r²SCAN gives Ar bound to the C vacancy in titanium aluminum carbide Ti<sub>2</sub>AlC in P6<sub>3</sub>/mmc (Ar at a site neighboring 6 Ti) a shortest Ar-Ti distance of 2.34 Å and a distance of Ar from the nearest ideal C site (a vacated one) of 0.00 Å.